Computed values

When CaCd2S3 in C2/m is calculated with HSE12, the transverse sound velocity v<sub>t</sub> of the polycrystalline aggregate is 2.706 km/s and the θ<sub>D</sub> from elastic constants is 325.3 K.